First-principles data

Within r²SCAN+rVV10, the TiN/Al0.67Sc0.33N/TiN stack in short circuit ((0001)-oriented wurtzite film, Ti-terminated (111) electrodes) (8 cation planes thick, ordered alloy with zigzag chains of the rarer cation, rock-salt TiN strained to fit the film, abrupt single-domain model, with Hf in place of all the outermost cations at its top interface, polarized away from the top interface, at the interface that the polarization points toward) (remark: not checked against measurements; the electrode is strained by up to 5.6%) is found to have an interface distance d from the film's terminal cations to the electrode's first atomic layer of 2.61 angstrom, an out-of-plane buckling of the electrode's atomic layer adjacent to the film of 0.21 angstrom, a Bader charge per unit area of the electrode half nearer the interface of -0.09 e/nm², an average atoms-in-molecules (AIM) charge q(N) of the film's outermost nitrogen of -2.23 e and a signed distance from the film's outermost cation plane to its outermost nitrogen atom (outward positive) of -0.51 angstrom.
a shorted FeCAP made of (001)-oriented Pca21 HfO2 and W(110) electrodes (10 cation planes thick, bcc W strained to fit the film, abrupt single-domain model, polarization counted from cubic fluorite, at the interface that the polarization points toward) was studied in r²SCAN+rVV10 (remark: not checked against measurements), where its interface distance d from the film's terminal cations to the electrode's first atomic layer equals 2.55 angstrom, its out-of-plane buckling of the electrode's atomic layer adjacent to the film equals 0.37 angstrom, its Bader charge per unit area of the electrode half nearer the interface equals -0.14 e/nm², its average atoms-in-molecules (AIM) charge q(O) of the film's outermost oxygen equals -1.26 e and its signed distance from the film's outermost cation plane to its outermost oxygen atom (outward positive) equals 0.87 angstrom.
Within r²SCAN+rVV10, a shorted capacitor of polar (Pca21) Hf0.5Zr0.5O2 (001) between Ta-ended TaN(111) electrodes (8 cation planes thick, ordered alloy, rock-salt TaN strained to fit the film, abrupt single-domain model, polarization counted from cubic fluorite, with 1 O added for each outermost cation at its top interface, polarized toward the top interface, at the interface that the polarization points away from) (remark: not checked against measurements; an electrode reconstructed) is found to have an interface distance d from the film's terminal cations to the electrode's first atomic layer of 2.80 angstrom, an out-of-plane buckling of the electrode's atomic layer adjacent to the film of 0.14 angstrom, a Bader charge per unit area of the electrode half nearer the interface of 5.05 e/nm², an average atoms-in-molecules (AIM) charge q(O) of the film's outermost oxygen of -1.35 e and a signed distance from the film's outermost cation plane to its outermost oxygen atom (outward positive) of 1.60 angstrom.
a RuAl/Hf0.5Zr0.5O2/RuAl capacitor (polar Pca2_1 (001) film, (110) electrodes, short-circuited) (8 cation planes thick, ordered alloy, CsCl-type RuAl strained to fit the film, abrupt single-domain model, polarization counted from cubic fluorite, with 1/2 O added for each outermost cation at its top interface, polarized toward the top interface, at the interface that the polarization points away from) was studied in r²SCAN+rVV10 (remark: not checked against measurements), where its interface distance d from the film's terminal cations to the electrode's first atomic layer equals 2.72 angstrom, its out-of-plane buckling of the electrode's atomic layer adjacent to the film equals 0.26 angstrom, its Bader charge per unit area of the electrode half nearer the interface equals 3.94 e/nm², its average atoms-in-molecules (AIM) charge q(O) of the film's outermost oxygen equals -1.39 e and its signed distance from the film's outermost cation plane to its outermost oxygen atom (outward positive) equals 1.56 angstrom.